First-principles data

HSE06 predicts that an O atom (bonded to 2 Si at 1.72 to 1.73 Å and 1 In at 2.19 Å; 4.6 Å from the defect's centre; 0.3 Å into the amorphous SiO2 from the interface) at an O vacancy (charge +2; 2.9 Å into the amorphous SiO2 from the interface) in a stack of amorphous SiO2 on amorphous InGaZnO4 (model 2) (remark: one small model of the interface; includes a wider rearrangement of the stack; atoms move off their sites) has an intrinsic-atomic-orbital (IAO) charge of O (ground state) of -0.85 e.
HSE06 gives an O atom (bonded to 2 Si at 1.61 to 1.63 Å with an angle of 159°; 2.3 Å from the defect's centre; 0.1 Å into the Si0.75Ge0.25 from the Si0.75Ge0.25/SiO2 interface at the channel's lower face) at a Si dangling bond (backed by two Ge and one O) with added S (charge 0; spin moment 1 μB; 0.8 Å into the amorphous SiO2 from the Si0.75Ge0.25/SiO2 interface at the channel's lower face) in a stack of HfO2/SiO2 on strained Si0.75Ge0.25(001) lattice-matched in plane to Si (remark: one small model of the interface; the alloy is an ordered stand-in) an intrinsic-atomic-orbital (IAO) charge of O (ground state) of -0.91 e.
HSE06 predicts that an O atom (bonded to 1 O at 1.45 Å and 2 Hf at 2.21 to 2.24 Å; 2.8 Å from the defect's centre; 3.0 Å into the amorphous HfO2 from the interface) at interstitial O (charge +2; 1.8 Å into the amorphous HfO2 from the interface) in a stack of amorphous HfO2 on amorphous SiO2 (remark: one small model of the interface; includes a wider rearrangement of the stack; atoms move off their sites) has an intrinsic-atomic-orbital (IAO) charge of O (ground state) of -0.41 e.
HSE06 gives an O atom (bonded to 3 Al at 1.78 to 1.83 Å; 4.1 Å from the defect's centre; 2.2 Å into the amorphous Al2O3 from the interface) at Sn on Ga's site with added H (charge 0; 1.1 Å into the amorphous InGa3Zn2O8 from the interface) in a stack of amorphous Al2O3 on amorphous InGa3Zn2O8 (remark: one small model of the interface) an intrinsic-atomic-orbital (IAO) charge of O (ground state) of -0.89 e.